Calculated properties

Compound  Case  Theory  Remark  ⁷¹Ga quadrupole coupling C_Q (eQV_zz/h) [MHz]
amorphous InGaZnO4 of low density (5.24 g/cm³)  Ga atom (bonded to 4 O; 3.46 Å from the defect) at an O vacancy holding one H (charge -1; as H on metal; the missing O was bonded to 2 In and 1 Ga; nearest metals In at 1.6 Å, In at 2.0 Å, In at 2.9 Å, In at 3.5 Å and Ga at 3.5 Å)  LAK on r2SCAN geometries  such values missed their lab check; a learned potential made the glass; metals trap two of the electrons, and in HSE06 such forms are almost never as stable as charge +1  16.1